Sb$_3$AsO$_4$F$_4$ (P1, No. 1) by r2SCAN+D3(BJ) (remark: doubtful: it relaxed to a cell whose proportions differ from the given one's by over 8%) => mean electronic relative permittivity 3.377, long-wavelength refractive index (mean over directions) 1.838
AuPt2 (P-3m1) by HSE06 => computed band gap 0.00 eV
SiP (silicon phosphide) (P-3m1, No. 164) by rVV10 => lowest optical phonon at the zone centre (negative if imaginary) 109.6 cm⁻¹, mean lattice thermal conductivity at 300 K 61.26 W/(m K), lattice thermal conductivity across the c axis at 300 K 89.88 W/(m K), lattice thermal conductivity along the c axis at 300 K 4.002 W/(m K), mean lattice thermal conductivity at 300 K with a single isotope of each element 62.76 W/(m K)
CaSe$_2$ (calcium selenide) (C2/c, No. 15) by HSE06 => volume 26.1 Å³ per atom
monoclinic yttria, +3.38% shear strain between [100] and [010] by SOGGA => energy relative to the unstrained cell 4.644 meV/atom, shear stress 3.283 GPa
HfPt$_2$S$_5$Se (P3m1, No. 156) by rVV10 => lowest optical phonon at the zone centre (negative if imaginary) 23.98 cm⁻¹
LaLuIr4B4N2 (Cmmm) by PET-MAD-S 1.6 (machine-learned potential) (remark: doubtful: the cell and its end members may not have kept one structure) => energy of mixing from LaIr2B2N and LuIr2B2N in the I4/mmm structure 3.853 meV/atom
KHTe (P2$_1$/m, No. 11) by r²SCAN (remark: without LO-TO splitting) => top optical phonon 2094 cm⁻¹